{"compound": "yttrium–thallium neutral-atom pair in isolation", "system": "minimum-energy electronic state among those found", "method": "scalar-relativistic r2SCAN", "gap from the lowest to the next electron configuration found with the atoms 0.35 Å apart [eV]": 0.34, "gap from the lowest to the next electron configuration found with the atoms 0.4 Å apart [eV]": 0.65, "gap from the lowest to the next electron configuration found with the atoms 0.45 Å apart [eV]": 0.90, "gap from the lowest to the next electron configuration found with the atoms 0.5 Å apart [eV]": 0.24, "gap from the lowest to the next electron configuration found with the atoms 0.6 Å apart [eV]": 0.44, "gap from the lowest to the next electron configuration found with the atoms 0.8 Å apart [eV]": 0.36}
{"compound": "calcium–germanium neutral-atom pair in isolation", "system": "minimum-energy electronic state among those found", "method": "scalar-relativistic r2SCAN", "gap from the lowest to the next electron configuration found with the atoms 2.2 Å apart [eV]": 0.06, "gap from the lowest to the next electron configuration found with the atoms 2.4 Å apart [eV]": 0.32}
{"compound": "molybdenum–silver neutral-atom pair in isolation", "system": "minimum-energy electronic state among those found", "method": "scalar-relativistic r2SCAN", "gap from the lowest to the next electron configuration found with the atoms 1.4 Å apart [eV]": 0.10, "gap from the lowest to the next electron configuration found with the atoms 1.5 Å apart [eV]": 0.32, "gap from the lowest to the next electron configuration found with the atoms 1.6 Å apart [eV]": 0.77}
{"compound": "selenium–indium neutral-atom pair in isolation", "system": "minimum-energy electronic state among those found", "method": "scalar-relativistic r2SCAN", "remark": "the basis may hold a barely bound electron too tightly", "gap from the lowest to the next electron configuration found with the atoms 0.4 Å apart [eV]": 0.88}